DFT results

Formula; Space group; System; Theory; Remark; Result
CoPtNi; Imm2; (100) surface, 6.6 Å film; EAM (force field); -; surface energy 2.61 J/m2
orthorhombic SnHfO₄(100) surface; Cmmm, #65; 13.4 Å thick; LAK; -; electron affinity 5.61 eV
SbGaSe₂Te; -; sheet; PBE+D3(BJ); doubtful: the gap is so narrow that the bands may be crossed or inverted; calculated band gap 0.07 eV
ThCr2Si2-type Ir₂YSi₂; -; V(Y) (q = 0) defect, 25-atom host supercell; r²SCAN; -; "mean outward shift of the defect site's first shell of neighbours -0.002 Å; largest shift of a host atom 0.046 Å"
Na4HF3; Pm-3m; -; rev-vdW-DF2; -; bulk modulus 39 GPa
rhombohedral TiMg₂GeO₆; R3, #146; Ge(Mg) (q = 0) defect (site 1 of 2), supercell size: 40 atoms, reference: pure elements; r²SCAN; doubtful: it includes the strain energy of another functional's geometry; formation energy 5.26 eV
monoclinic Si₅C₃; Pm, #6; V(Si) (q = 0) defect (site 3 of 5), 32-atom host supercell; PBEsol+D3; -; density of states within about 0.4 eV of the Fermi level 0.106 states/eV per atom
tetragonal PtPdSrAs₂; P4/nmm, #129; -; PBE; -; density of states within about 0.2 eV of the Fermi level 0.558 states/eV per atom
tetragonal Cu₂ZrSc(110) surface; P4/mmm, #123; 6.8 Å thick; r²SCAN; -; work function 3.66 eV
trigonal ordered Ga₀.₇₅Al₀.₂₅As(112̄0) surface; P3m1, #156; 6.0 Å thick; WC; -; ionization energy 5.32 eV
tetragonal Ga₅CoY; P4/mmm, #123; -; PBE; -; density of states within about 0.4 eV of the Fermi level 0.340 states/eV per atom
Si4SnGe3; P-43m; -; GFN1-xTB (tight binding); -; volume 24.0 Å³/atom